Within PBEsol ΔSCF on r²SCAN+rVV10 geometries, a surface Ni atom (bonded to 4 Si, and to N of the adsorbate; level with the adsorbate-free surface's top heavy atom) beside reacted NF3 (split into N (on Ni and Si) and 3 × F (on Si)) on clean NiSi(010) (Pnma setting, b the shortest axis) (at a coverage of 0.89/nm²) (remark: its lab check passed, but had no case like this; the thin slab distorts; the surface is metastable, as it has a lower form; its calibration, in a metal, may not carry over; other products may be lower) is found to have a Ni 2p3/2 core-level binding energy relative to EF (calibrated against one experimental peak) of 852.70 eV.
Within PBEsol ΔSCF on r²SCAN+rVV10 geometries, a surface Ni atom (bonded to 6 Al and 4 Ni, and to C of the adsorbate; 0.1 Å below the adsorbate-free surface's top heavy atom; one of 2 alike) beside reacted InMe3 (split into C2H6In (on Al and Ni) and CH3 (on Al and Ni)) on bare NiAl(110) (coverage 1.08 per nm²) (remark: its lab check passed, but had no case like this; other products may be lower) is found to have a Ni 2p3/2 core-level binding energy relative to EF (calibrated against one experimental peak) of 852.61 eV and a Ni 2p3/2 chemical shift referenced to the substrate's own Ni 2p3/2 line of -0.26 eV.